When the ligand transfer F* + SiHCl(CH3)2 → H* + SiFCl(CH3)2, which hands H to a top Al atom (originally bonded to 3 O and 3 F) on fluorinated α-Al2O3(0001), with 15.3 F per nm² (1.37 nm² cell) is calculated with r2SCAN+rVV10, the r(H-Al) at the TS, bond formed is 1.56 angstrom, the r(Si-F) at the TS, bond formed is 1.67 angstrom, the Si-H separation at the saddle point (bond broken in the reaction) is 1.99 angstrom, the r‡(F-Al), shorter of two cleaved bonds is 2.22 angstrom, the F–Al distance at the saddle point, longer of two bonds broken by the reaction is 2.98 angstrom and the lower bound on the magnitude of the transition-state imaginary frequency is 122 cm⁻¹.